| compound | symmetry | system | theory | remark | result |
|---|---|---|---|---|---|
| Al₃Sc | Pm3̄m, #221 | Sb diffusion via vacancies, substitutional on the Al site, paired with an Al vacancy, chemical potentials limited by the elemental phases or spontaneous vacancy formation, competing compounds neglected | optB86b-vdW on r2SCAN geometries | the same calculation in r2SCAN missed its lab check; diffusion in real samples may be far faster | Ea for diffusion, equilibrium cv, Al-rich 2.07 eV; Ea for diffusion, equilibrium cv, Sc-rich 1.43 eV |
| VN | P-6m2 | Mg migration by the vacancy mechanism, on V's site, paired with a vacancy of V, rich limits set by the pure elements or spontaneous vacancies, ignoring other compounds | r2SCAN | this method missed its lab check; a structure wasn't relaxed in its final electronic state; diffusion in real samples may be far faster | Ea for diffusion, equilibrium cv, V-rich 6.62 eV; Ea for diffusion, equilibrium cv, N-rich 3.91 eV |